DFT results

Formula & Space group & System & Method & Remark & Result & experimental value \\
\hline
alpha-cristobalite SiO$_{2}$ & P4$_{1}$2$_{1}$2 & - & PBE & - & calculated bandgap energy 5.53 eV & SiO2 (phase not stated): band gap = 9.0 eV (300 K) \\
B2 RuAl & - & - & PBE & - & DOS within ~0.2 eV of E$_{F}$ 0.821 states/eV per atom; average Fermi velocity 5.394 10⁵ m/s; orientationally averaged unscreened plasma frequency 7.692 eV; orientationally averaged ρλ figure of merit 5.614 10⁻¹⁶ Ω m² & - \\
ordered GaTe$_{0.5}$Se$_{0.25}$S$_{0.25}$ & P3m1 & - & MACE-MPA-0+D3(BJ) (machine-learned potential) & - & volume per atom 26.4 Å³/atom & - \\
Sr$_{3}$MnO$_{4}$F & Cc & - & r²SCAN & - & total magnetic moment per atom 0.44 Bohr magnetons per atom & - \\
orthorhombic InS & Pnnm & -2.25% biaxial strain in the (001) plane & LDA & doubtful: it includes the strain energy of another functional's geometry & strain energy per atom 0.743 meV atom⁻¹ & - \\
EuS & Fm-3m & - & PBEsol+U & - & total magnetic moment per atom 3.50 Bohr magnetons per atom & saturation moment per atom = 3.4 μB \\
calcium titanium cadmium antimonide CaTiCd₄Sb₄ & P2/m & - & PW91 & - & DOS within ~0.2 eV of E$_{F}$ 0.409 states/eV per atom; DOS spin polarization near E$_{F}$ 76.15 %; largest atomic spin magnetic moment 1.391 Bohr magnetons & - \\
LiZr$_{2}$S$_{4}$ & C2/m & -3.6% (100) biaxial strain & PET-OMat-S (machine-learned potential) & - & volume per atom 19.5 Å³/atom & - \\
ordered Ge$_{0.25}$Si$_{0.75}$O$_{2}$ & P-4m2 & at 9 gigapascals & rev-vdW-DF2 & doubtful & reciprocal of the direction-averaged inverse hole effective mass 1.694 m_e & - \\
Pb$_{2}$BiNbO$_{6}$ & Pmm2 & - & rVV10 & - & m$_{e}$* 0.52 m_e & - \\
ordered Ta$_{1.5}$Nb$_{0.5}$O$_{5}$ & Pmm2 & +1% (001) biaxial strain & PBE & - & volume per atom 12.9 Å³/atom & - \\
NiFe & Fd-3m & - & SevenNet-0 (machine-learned potential) & - & E$_{f}$ -0.02 eV/atom & - \\
ordered Si$_{0.5}$Ge$_{0.5}$ & C2/m & - & PBE0@PBE & - & calculated bandgap energy 1.66 eV & Si0.5Ge0.5 (alloy, amorphous): optical gap = 1.43 eV (film, hydrogenated a-Si,Ge:H, about 50 at.% Ge, magnetron sputtered, Tauc plot) \\
SnHfSi2O8 & Pmmm & - & PBE & - & unit-cell edge length a 2.974 Å; unit-cell edge length b 6.459 Å; unit-cell edge length c 6.576 Å; volumetric mass density 6.327 g/cm³; average nearest-neighbor distance ⟨d$_{NN}$⟩ 1.900 Å & - \\
Ga2AlN2P & P3m1 & +0.75% biaxial strain in the (0001) plane & PBE & - & volume per atom 14.2 Å³/atom & - \\
Cu$_{2}$NiO$_{3}$ & P4$_{2}$/mmc & - & LDA & - & volume per atom 10.0 Å³/atom & - \\
Mo2S3Se & P-3m1 & - & PBE+D3(BJ) & - & E$_{f}$ -0.93 eV/atom & - \\
ordered BaHf$_{0.75}$Zr$_{0.25}$S$_{3}$ & P-1 & [001] axis strained uniaxially by -2% & HSE06@PBE & - & calculated direct band gap 2.156 eV & - \\
Ti$_{3}$MoS$_{8}$ & P-6m2 & [11-20] axis strained uniaxially by +2.4% & GFN1-xTB (tight binding) & doubtful: this method may have relaxed the cell to another structure than the given one & σ (uniaxial, tension positive) 2.422 GPa & - \\
Ru$_{2}$AsSi & Fm-3m & - & LDA & - & E$_{f}$ -0.26 eV/atom & - \\
ordered Cd$_{0.25}$Zn$_{0.75}$O & C2/m & lattice fixed to that of MgZn$_{3}$O$_{4}$ & SevenNet-l3i5 (machine-learned potential) & - & lowest zone-center optical phonon frequency (negative if imaginary) 107.4 cm-1 & - \\
ordered BiSbS$_{1.5}$Se$_{1.5}$ & R3m & [1-100] axis strained uniaxially by +1.5% & PBE+D3(BJ) & - & average lateral strain -0.498 % & - \\
WMo$_{2}$S$_{4}$TeSe & - & free-standing 2D crystal, in-plane ε$_{xx}$ = ε$_{yy}$ = +1.5% & LAK & doubtful & EA 3.73 eV & - \\
WO$_{3}$ & P-42$_{1}$m & - & HSE06@PBE & - & calculated direct band gap 2.830 eV & WO3 (P21/c): smallest direct gap = 3.5 eV (direct optical gap, photoelectrochemical) \\